| Crystal | Space group | Case | Functional | Remark | Result |
|---|---|---|---|---|---|
| hafnium zirconate | Pc, No. 7 | S on the O site, O position, neighbour shell 2 Hf + 1 Zr averaging 2.11 Å, spin moment 1 μB at q = +3, 0 μB at q = +2, metastable at q = +2 | DFT-r2SCAN | one charge is never the lowest (negative U); from an extrapolated curve; such barriers missed their lab check, and real ones can be far lower | classical e⁻ capture barrier (CCD curve crossing, q_initial = +3) 1.16 eV; nonradiative electron capture barrier in the Marcus approximation, charge state +3 before capture 1.71 eV |
| monoclinic gallium sesquioxide | - | Sr on the Ga site, on Ga bonded to 6 O at 2.00 Å on average, magnetization 1 μB per cell at charge 0 and 0 μB per cell at charge -1 | HISS | the same atoms are lower as another defect; the host also self-traps holes; from an extrapolated curve; such barriers missed their lab check, and real ones can be far lower | classical hole trapping barrier from configuration-coordinate potential energy curves, defect charge -1 before capture 0.01 eV |
| rutile titanium(IV) oxide | P4₂/mnm, No. 136 | Pd on the Ti site, spin magnetic moments of 2 and 1 μB in charge states +2 and +1, respectively | HISS | the same atoms are lower as another defect; depends on the cell's size; such barriers missed their lab check, and real ones can be far lower | classical e⁻ capture barrier (CCD curve crossing, q_initial = +2) 1.53 eV |
| theta-Al2O3 | C2/m | F on O's site, on the O site with 3 Al neighbours at a mean 1.79 Å, net spin 1 μB at charge 0 and 0 μB at charge -1, in a metastable form at charge -1 | DFT-HSE06 | one charge is never the lowest (negative U); such barriers missed their lab check, and real ones can be far lower | classical e⁻ capture barrier (CCD curve crossing, q_initial = 0) 0.15 eV; nonradiative electron capture barrier in the Marcus approximation, charge state 0 before capture 0.14 eV; Marcus barrier height for hole trapping at the defect with charge -1 2.49 eV |
| monoclinic indium gallium zinc oxide | P2/m, No. 10 | N–Sn complex (N_O–Sn_In), ordered cation sublattice, In site [6 O, avg. 2.19 Å] and O site [1 Ga + 3 In, avg. 2.15 Å], net moment 1 μB (charge +1) and 0 μB (charge 0) | HISS | the pair isn't bound at some charges; such barriers missed their lab check, and real ones can be far lower | classical e⁻ capture barrier (CCD curve crossing, q_initial = +1) 0.27 eV; nonradiative electron capture barrier in the Marcus approximation, charge state +1 before capture 0.31 eV; classical hole trapping barrier from configuration-coordinate potential energy curves, defect charge 0 before capture 0.04 eV; Marcus barrier height for hole trapping at the defect with charge 0 0.02 eV |
| diamond cubic elemental silicon | - | As–N complex (As_Si–Nᵢ), spin magnetic moments of 0 and 1 μB in charge states +2 and +1, respectively | DFT-HSE06 | one charge is never the lowest (negative U); the pair isn't bound at some charges; such barriers missed their lab check, and real ones can be far lower | classical hole trapping barrier from configuration-coordinate potential energy curves, defect charge +1 before capture 0.01 eV; Marcus barrier height for hole trapping at the defect with charge +1 0.02 eV |
| wurtzite GaN | P63mc | Ca on Ga's site next to P on N's site, net spin 1 μB at charge 0 and 0 μB at charge -1 | DFT-r2SCAN | the pair isn't bound at some charges; such barriers missed their lab check, and real ones can be far lower | classical e⁻ capture barrier (CCD curve crossing, q_initial = 0) 0.66 eV; nonradiative electron capture barrier in the Marcus approximation, charge state 0 before capture 0.90 eV; Marcus barrier height for hole trapping at the defect with charge -1 0.02 eV |
| argutite (germanium(IV) oxide) | - | Hg on the Ge site, spin magnetic moments of 1 and 2 μB in charge states +1 and 0, respectively | DD-r²SCAN | from an extrapolated curve; such barriers missed their lab check, and real ones can be far lower | classical hole trapping barrier from configuration-coordinate potential energy curves, defect charge 0 before capture 0.00 eV |
| zinc-blende AlAs | F-43m | Cr on Al's site, net spin 2 μB at charge +1 and 3 μB at charge 0 | DD-r²SCAN | may be a broken-symmetry spin state; from an extrapolated curve; such barriers missed their lab check, and real ones can be far lower | classical hole trapping barrier from configuration-coordinate potential energy curves, defect charge 0 before capture 0.13 eV |
| monoclinic HfO2 | P21/c | C on O's site next to Sn on Hf's site, on the O site with 3 Hf neighbours at a mean 2.08 Å, net spin 1 μB at charge +1 and 2 μB at charge 0 | DFT-HSE06 | one charge is never the lowest (negative U); the spin is unsure; one vibration describes it poorly; from an extrapolated curve; such barriers missed their lab check, and real ones can be far lower | classical e⁻ capture barrier (CCD curve crossing, q_initial = +1) 0.44 eV; nonradiative electron capture barrier in the Marcus approximation, charge state +1 before capture 0.04 eV |